Simulation summary

crystal & space group & case & method & remark & result \\
\hline
ordered Sn₁.₅GeSi₀.₅N₄ & R3m & under 6 GPa pressure & DFT-HSE06 & - & volume 10.8 Å³ per atom \\
CaAg₂S₂ & P-3m1 & - & SCAN+rVV10 & - & formation energy -1.05 eV per atom \\
Co₂N & Pnnm & [001], [100] shear strain component = +5.4% & DFT-r2SCAN & - & lowest optical phonon at the zone centre (negative if imaginary) 121.6 cm⁻¹ \\
CaPtSiGe₂ & I4mm & biaxial ε_∥ = +1.2%, (110) plane & DFT-PBEsol & without LO-TO splitting & highest zone-center phonon frequency 375 cm⁻¹ \\
KBaTi₂O₆ & Fm-3m & - & DFT-HSE06 & without LO-TO splitting & highest zone-center phonon frequency 772 cm⁻¹ \\
Ca₃CdO₄ & Pmmm & - & DFT-HSE06 & - & formation energy -2.52 eV per atom \\
Mg2ZrCu & P4/mmm & - & WC & - & density of states within about 0.2 eV of the Fermi level 0.693 states/eV per atom; mean Fermi velocity 4.874 10⁵ m/s \\
In₇Sn₂ & P-31m & biaxial ε_∥ = +0.8%, (11-20) plane & OFR2 & - & volume 26.0 Å³ per atom \\
GdSc₅TeO₁₂ & P1 & - & DFT-HSE06 & - & volume 11.8 Å³ per atom \\
Hf₂ZrS₃Se₃ & P3m1 & - & MACE-MPA-0+D3(BJ) (machine-learned potential) & - & lowest optical phonon at the zone centre (negative if imaginary) 16.97 cm⁻¹ \\
TaZnRhAl & F-43m & - & DFT-PBEsol & - & Poisson's ratio (Hill average) 0.403 \\
ordered Sn₀.₅Ge₀.₅S₀.₅Te₀.₅ & Cm & - & DFT-PBEsol & - & formation energy -0.26 eV per atom \\